DFT results

1. WMoIrCu5 (Amm2): r2SCAN cell volume per atom 13.1 A^3/atom